First-principles data

Calculations on the point defect In(i) in ruthenium monosilicide in Pm-3m with RPBE on r2SCAN geometries (remark: not checked against measurements; it pushes an atom of Si off its site) yield a solution energy of In relative to bulk In of 7.62 eV.
With optB86b-vdW on r2SCAN geometries, we obtain for the point defect Co(Si) in trimolybdenum silicide in Pm-3n (remark: not checked against measurements) a defect formation energy of dissolved Co, chemical potentials fixed by bulk Co and bulk Si of 1.42 eV.
With PBEsol on r2SCAN geometries, we obtain for Hf on Zr's site in ZrN in Fm-3m (rich limits set by the pure elements or spontaneous vacancies, ignoring other compounds) (remark: not checked against measurements) a heat of solution of bulk hafnium at the Zr-rich limit of -0.38 eV and a heat of solution of bulk hafnium at the N-rich limit of -3.36 eV.
Calculations on one triplet O2 molecule in amorphous SiOₓ with x = 1.5 (modelled as Si44O66) (at one cell's lowest site, centred 2.82 Å from the nearest atom of the undisturbed glass, closest contact O to O 2.83 Å) with rev-vdW-DF2 on r2SCAN+rVV10 geometries (remark: not checked against measurements; the glass is a bond-switching model; the search can miss sites where the gas takes an electron or reacts) yield an incorporation energy E_inc (free-gas reference, negative means bound) of -0.27 eV.
With r2SCAN+rVV10 on rescaled r2SCAN geometries, we obtain for the point defect S(i) in trinickel aluminide in Pm-3m (S absorbed from S2 gas into its preferred site, coordinated to 6 Ni) (remark: not checked against measurements; run without spin, though r2SCAN would give the crystal moments) an energy of solution ΔE_sol (ZPE not included) of 0.53 eV and an energy of dissolution (r2SCAN ZPVE included) of 0.60 eV.
With r2SCAN, we obtain for the point defect Sn(Al) in AlSc in Pm-3m (remark: not checked against measurements) a defect formation energy of dissolved Sn, chemical potentials fixed by bulk Sn and bulk Al of 0.07 eV.
Calculations on the point defect Si(Ti) in TaTiN2 in I4_1/amd (ordered alloy) with RPBE on r2SCAN geometries (remark: not checked against measurements) yield a defect formation energy of dissolved Si, chemical potentials fixed by bulk Si and bulk Ti of 3.38 eV.
Calculations on the point defect Ga(Au) in purple gold in Fm-3m (chemical-potential range limited by precipitation of the pure elements or by vacancies forming spontaneously, without other compounds as competing phases) with r2SCAN (remark: not checked against measurements) yield a heat of solution of bulk gallium at the Au-rich limit of 1.30 eV and a heat of solution of bulk gallium at the Al-rich limit of -0.15 eV.